Calculated properties

[r2SCAN] MgZrIrAl (F-43m, #216), Ta(Zr) center, 1 in 8 (remark: doubtful: the moment doesn't fit the electron count, so bands are partly filled on this k-mesh): total spin magnetic moment of the cell = 0.778 Bohr magnetons, largest local magnetic moment (spin contribution) = 0.058 Bohr magnetons
[r2SCAN] TaMoNiAl (F-43m), (110) surface, 6.5 Å film: work function Φ = 4.52 eV
[r²SCAN+rVV10] Ni2B (Pnma), (001) surface, 6.2 Å film: work function Φ = 4.91 eV
[PBEsol] zircon-type ScAsO4, (110)-oriented surface, 9.5 Å film: surface energy = 0.82 J m-2
[TASK] Sr2TeBr2 (R-3m, #166), ultrathin sheet, 2 layers: valence band maximum below the vacuum level = 6.18 eV
[r2SCAN] KZnSb (P-6m2, #187), (11-20)-oriented surface, 4.5 Å film: valence band maximum below the vacuum level = 3.37 eV
[r2SCAN] Pt2Al3 (P-3m1, #164), W(Al) center (11-fold site), 1 in 27: unit-cell edge length a = 4.215 Å, c lattice constant = 5.206 Å, mean dopant-site bond length (CN = 11) = 2.816 Å, per-atom volume change ΔV/V0 = 0.529 %
[HSE06] ordered Hf0.5Zr0.5Sb0.5As0.5 (P-6m2, #187), (11-20)-oriented surface, 5.8 Å film: DOS within ~0.2 eV of EF = 0.342 states/eV per atom
[TM] Cu2MoBr6 (R-3, #148): net spin moment = 0.22 μB/atom
[r2SCAN] ZrNbN (P4/nmm, #129), (100)-oriented surface, 4.9 Å film: surface energy = 2.42 J m-2
[rVV10] RuCl2Br (Cc, #9), neutral V(Ru) center, 32-atom cell, from the pure elements: formation energy E_f = 1.36 eV
[PBEsol] Ti2WCu (P4/mmm, #123), (110)-oriented surface, 8.9 Å film: surface energy = 2.37 J m-2
[HSE06] In4GaAs3Sb2 (Cm), (010) surface, 4.4 Å film (remark: doubtful: it includes the strain energy of another functional's geometry): surface energy = 0.37 J m-2
[optB88-vdW] ramsdellite TiO2 (Pnma, #62), Li(Ti) center, 1 in 8: total spin magnetic moment of the cell = 3 Bohr magnetons, largest local magnetic moment (spin contribution) = 1.037 Bohr magnetons
[PBEsol] Ti3Pt2Ni (P2_1/m, #11): average volume per atom = 14.7 Å³ per atom
[PBEsol] ordered Sc4Pt2CuZn0.5Cd0.5 (P2/m, #10): average volume per atom = 17.6 Å³ per atom
[r2SCAN] In3GaAl3P7 (R3m, #160), Hg(In) center (site 1 of 3), 1 in 9: calculated largest energy gap near the Fermi level = 1.155 eV, calculated gap between the highest occupied and lowest unoccupied levels = 0.000 eV
[MACE-MPA-0 (machine-learned potential)] Cd5Zn2Se3Te4 (R3m, #160), neutral V(Cd) center (site 1 of 5), 42-atom cell, from the pure elements: formation energy E_f = 2.22 eV
[LDA] Mg2InN (R-3m, #166), neutral Mg(In) center, 28-atom cell, from the pure elements (remark: doubtful: it includes the strain energy of another functional's geometry): formation energy E_f = 0.16 eV
[r2SCAN] SrCuGe (P2_13, #198), (001)-oriented surface, 6.5 Å film (remark: doubtful: it includes the strain energy of another functional's geometry): surface energy = 0.84 J m-2
[MGGAC] NbVB (I4/mmm, #139), (001)-oriented surface, 13.0 Å film: DOS within ~0.2 eV of EF = 0.665 states/eV per atom
[r2SCAN] beta′-MoO3, La(Mo) center (site 2 of 2), 1 in 8: total spin magnetic moment of the cell = 3 Bohr magnetons, largest local magnetic moment (spin contribution) = 0.731 Bohr magnetons
[r²SCAN+rVV10] Y5NiSe4 (I4/m, #87), (110)-oriented surface, 12.6 Å film: work function Φ = 3.18 eV
[r2SCAN] SnSi4CGe4 (I-4m2, #119), P(C) center, 1 in 5: unit-cell edge length a = 3.862 Å, c lattice constant = 27.26 Å, mean dopant-site bond length (CN = 4) = 2.489 Å, per-atom volume change ΔV/V0 = 1.796 %
[LDA] NpSbTe (P4/nmm, #129), neutral V(Np) center, 24-atom cell (remark: doubtful): total spin magnetic moment of the cell = 24.88 Bohr magnetons
[HSE06] AgAlSnSe4 (Imma, #74), P(Se) center (next to 1 Ag, 2 Al and 1 Sn), 1 in 16: calculated largest energy gap near the Fermi level = 0.404 eV, calculated gap between the highest occupied and lowest unoccupied levels = 0.000 eV; vs measured: undoped AgAlSnSe4 (tetragonal): band gap = 1.85 eV
[rev-vdW-DF2] Pd4AuSn (C2/m), (100) surface, 4.2 Å film: DOS within ~0.2 eV of EF = 0.804 states/eV per atom
[PBEsol] BaMnP2S8 (P-3, #147) (remark: without LO-TO splitting): highest optical phonon frequency at Γ = 583 cm-1
[r2SCAN] Mn3WO6 (R-3, #148), neutral Mn(i) center, 40-atom cell (remark: not the ground state): total spin magnetic moment of the cell = 63 Bohr magnetons, largest local magnetic moment (spin contribution) = 4.294 Bohr magnetons
[HSE06] In3N2As (P3m1, #156), Ga(In) center (site 1 of 6), 1 in 18: calculated gap between the highest occupied and lowest unoccupied levels = 0.000 eV
[LDA] AuGaSe2 (Pna2_1, #33) (remark: doubtful: it includes the strain energy of another functional's geometry): E_form = -0.25 eV per atom
[r2SCAN] Hf2NbAl (P4/mmm, #123), neutral V(Hf) center, 32-atom cell: average outward displacement of the defect's nearest neighbors = -0.079 Å, displacement d_max of the most displaced host atom = 0.209 Å